transition-state theory on HSE06-D3(BJ) on r²SCAN+rVV10 geometries run on one He atom on free-standing graphene with a divacancy whose 4 rim atoms each carry one H (remark: not checked against measurements; rough, by a factor of ten or more; no tunnelling) finished: log₁₀ of the per-pore translocation rate in s⁻¹ from gas at 25 °C and 1 bar = -27.7, log₁₀ of the per-pore translocation rate in s⁻¹ from gas at 400 °C and 1 bar = -8.6
transition-state theory on HSE06-D3(BJ) on r²SCAN+rVV10 geometries run on one F atom on free-standing monolayer 1H-MoS2 with one S vacancy in the upper face (remark: not checked against measurements; bonds of the sheet break open; the atom probably desorbs more easily than it passes; rough, by a factor of ten or more; no tunnelling) finished: lg k (s⁻¹) for through-sheet crossing from the site reached on landing from above, 25 °C = -88.8, lg k (s⁻¹) for through-sheet crossing from the site reached on landing from above, 400 °C = -32.2
transition-state theory on r²SCAN+rVV10 run on one Ne atom on free-standing pristine monolayer InSe (remark: not checked against measurements; rough, by a factor of ten or more; no tunnelling) finished: log₁₀ of the per-pore translocation rate in s⁻¹ from gas at 25 °C and 1 bar = -32.5, log10(A/s⁻¹) for barrier crossing through the sheet, per pore, from the gas at 1 bar and 25 °C = 5.7, log₁₀ of the per-pore translocation rate in s⁻¹ from gas at 400 °C and 1 bar = -10.9, log10(A/s⁻¹) for barrier crossing through the sheet, per pore, from the gas at 1 bar and 400 °C = 6.0
transition-state theory on HSE06-D3(BJ) on r²SCAN+rVV10 geometries run on one Br atom on free-standing monolayer h-BN with a single B vacancy whose 3 rim atoms are replaced by O (remark: not checked against measurements; bonds of the sheet break open; the atom probably desorbs more easily than it passes; rough, by a factor of ten or more; no tunnelling) finished: log₁₀ of the rate in s⁻¹ of crossing the membrane's permeation barrier from the landing site (T = 25 °C) = -70.9, log₁₀ of the rate in s⁻¹ of crossing the membrane's permeation barrier from the landing site (T = 400 °C) = -25.3
transition-state theory on rev-vdW-DF2 on r²SCAN+rVV10 geometries run on one Se atom on free-standing graphene with an O-substituted divacancy (4 rim atoms replaced) (remark: not checked against measurements; bonds of the sheet break open; the atom probably desorbs more easily than it passes; rough, by a factor of ten or more; no tunnelling) finished: log₁₀ of the rate in s⁻¹ of crossing the membrane's permeation barrier from the landing site (T = 25 °C) = -23.1, log₁₀ of the rate in s⁻¹ of crossing the membrane's permeation barrier from the landing site (T = 400 °C) = -3.5
transition-state theory on rev-vdW-DF2 on r²SCAN+rVV10 geometries run on one Br atom on free-standing monolayer 1H-MoS2 with a double S vacancy spanning both faces at minimum separation (remark: not checked against measurements; bonds of the sheet break open; new bonds form within the sheet; the atom probably desorbs more easily than it passes; rough, by a factor of ten or more; no tunnelling) finished: log₁₀ of the rate in s⁻¹ of crossing the membrane's permeation barrier from the landing site (T = 25 °C) = -53.2, log₁₀ of the rate in s⁻¹ of crossing the membrane's permeation barrier from the landing site (T = 400 °C) = -16.6
transition-state theory on RPBE-D3(0) on r²SCAN+rVV10 geometries run on one H atom on suspended single-layer 1H-MoS2 with one upper-face S replaced by O (remark: not checked against measurements; the atom probably desorbs more easily than it passes; rough, by a factor of ten or more; no tunnelling) finished: lg k (s⁻¹) for through-sheet crossing from the site reached on landing from above, 25 °C = -7.9, lg k (s⁻¹) for through-sheet crossing from the site reached on landing from above, 400 °C = 3.8
transition-state theory on rev-vdW-DF2 on r²SCAN+rVV10 geometries run on atomic neon (one atom) on freestanding 1L 1H-WSe2 with one vacancy in the top Se sublayer (remark: not checked against measurements; bonds of the sheet break open; new bonds form within the sheet; rough, by a factor of ten or more; no tunnelling) finished: log₁₀ of the per-pore translocation rate in s⁻¹ from gas at 25 °C and 1 bar = -111.3, log₁₀ of the per-pore translocation rate in s⁻¹ from gas at 400 °C and 1 bar = -45.8